Calculated properties

Crystal  Symmetry  Method  Result
BaYTl2  P4/mmm  r2SCAN meta-GGA  electrons per atom (filled shells, Tl 6p) 2.4; band centre from the Fermi level (filled shells, Tl 6p) -1.60 eV
K2Tm(CO3)(PO4)  P21/m  r2SCAN shifted to the HSE06 gap  refractive index at 589 nm (along b) 1.50; refractive index at 589 nm (at 13° from a) 1.55; refractive index at 589 nm (at 13° from c) 1.57
BaSr2CaTe4  P2/m  r2SCAN+rVV10  elastic constant (C46) 10.6 GPa
Fr2Li3Br5  C2/m  r2SCAN+rVV10  electron density of states mass 0.35 m_e; effective density of conduction states at 300 K 5.1e+18 per cm³; distance to the next conduction band 1.16 eV; hole mass 2.0 m_e; hole density of states mass 2.6 m_e; effective density of valence states at 300 K 1e+20 per cm³